DFT results

With r²SCAN+rVV10 on rev-vdW-DF2 geometries, we obtain for an ordered monolayer of the thiol C8H18S (R-SH → RS* + ½ H2, R = octyl) on (111) face of bare nickel (areal density 5.5 nm⁻², 2-molecule supercell) (remark: this kind of calculation missed its lab check; such changes were mostly too negative) a change in work function after coating (Δφ) of -1.66 eV.
Calculations on an ordered monolayer of the alkene C8H3F5 (Si-H* + R-CH=CH2 → Si-CH2CH2R*, R = pentafluorophenyl) on H/Si(111) (1 ML, on-top sites) (areal density 2.61 nm⁻², 1-molecule supercell) with BEEF-vdW on rev-vdW-DF2 geometries (remark: this kind of calculation missed its lab check; such changes were mostly too negative) yield a ΔWF upon coating (vacuum-level offset, band bending not included) of 0.88 eV.
Calculations on an ordered monolayer of the phosphonic acid C11H25O4P (R-PO(OH)2 → RPO3H* + ½ H2, R = 11-hydroxyundecyl) on (111) face of bare platinum (areal density 4.28 nm⁻², 2-molecule supercell) with r²SCAN+rVV10 on rev-vdW-DF2 geometries (remark: this kind of calculation missed its lab check; such changes were mostly too negative) yield a change in work function after coating (Δφ) of -0.75 eV.
With rev-vdW-DF2, we obtain for an ordered monolayer of the thiol C6H6S (R-SH → RS* + ½ H2, R = phenyl) on bare (110)-oriented NiAl surface (areal density 4.33 nm⁻², 2-molecule supercell) (remark: this kind of calculation missed its lab check; such changes were mostly too negative) a change in work function after coating (Δφ) of -1.55 eV.
With rev-vdW-DF2, we obtain for an ordered monolayer of the alcohol C18H38O (R-OH → RO* + ½ H2, R = octadecyl) on (110) face of bare tantalum (areal density 3.72 nm⁻², 2-molecule supercell) (remark: this kind of calculation missed its lab check; such changes were mostly too negative) a change in work function after coating (Δφ) of -2.12 eV.
Calculations on an ordered monolayer of the phosphonic acid C6H2F5O3P (R-PO(OH)2 → RPO3H* + ½ H2, R = pentafluorophenyl) on (111) face of bare aluminum (areal density 2.9 nm⁻², 1-molecule supercell) with BEEF-vdW on rev-vdW-DF2 geometries (remark: this kind of calculation missed its lab check; such changes were mostly too negative; a thicker slab binds a little more weakly) yield a change in work function after coating (Δφ) of -0.26 eV.
Calculations on an ordered monolayer of the amine C8H19N (R-NH2 → RNH2*, R = octyl) on bare (10-10)-oriented GaN surface (areal density 4.06 nm⁻², 2-molecule supercell) with optB88-vdW on rev-vdW-DF2 geometries (remark: this kind of calculation missed its lab check; such changes were mostly too negative; protons moved, so the layer isn't quite the equation's product) yield a ΔWF upon coating (vacuum-level offset, band bending not included) of -1.57 eV.
With r²SCAN+rVV10 on rev-vdW-DF2 geometries, we obtain for an ordered monolayer of the phosphonic acid C7H9O3P (R-PO(OH)2 → RPO3H* + ½ H2, R = benzyl) on (111) face of bare gold (areal density 3.43 nm⁻², 1-molecule supercell) (remark: this kind of calculation missed its lab check; such changes were mostly too negative; without the herringbone reconstruction) a change in work function after coating (Δφ) of -0.68 eV.
With r²SCAN+rVV10 on rev-vdW-DF2 geometries, we obtain for an ordered monolayer of the amine C6H7N (R-NH2 → RNH2*, R = phenyl) on rutile TiO2, clean (110) surface (areal density 3.49 nm⁻², 2-molecule supercell) (remark: this kind of calculation missed its lab check; sensitive to the slab's thickness; such changes were mostly too negative) a ΔWF upon coating (vacuum-level offset, band bending not included) of -1.87 eV.
Calculations on an ordered monolayer of the phosphonic acid C7H9O3P (R-PO(OH)2 → RPO3H* + H*, R = benzyl, H* on a surface anion) on bare α-Al2O3(0001) (2.56 molecules per nm², 1 per cell) with BEEF-vdW on rev-vdW-DF2 geometries (remark: this kind of calculation missed its lab check; such changes were mostly too negative; protons moved, so the layer isn't quite the equation's product; includes a rearrangement of the surface) yield a ΔWF upon coating (vacuum-level offset, band bending not included) of -0.10 eV.
With rev-vdW-DF2, we obtain for an ordered monolayer of the alcohol C4H10O (R-OH → RO* + H*, R = butyl, H* on a surface anion) on bare AlN(10-10) (2.59 molecules per nm², 2 per cell) (remark: this kind of calculation missed its lab check; such changes were mostly too negative) a ΔWF upon coating (vacuum-level offset, band bending not included) of -1.14 eV.
With BEEF-vdW on rev-vdW-DF2 geometries, we obtain for an ordered monolayer of the sulfonic acid C18H38O3S (R-SO3H → RSO3* + H*, R = octadecyl, H* on a surface anion) on clean (001) surface of monoclinic ZrO2 (areal density 2.48 nm⁻², 2-molecule supercell) (remark: this kind of calculation missed its lab check; such changes were mostly too negative; the surface may rebuild to a lower form; includes a rearrangement of the surface) a ΔWF upon coating (vacuum-level offset, band bending not included) of -0.95 eV.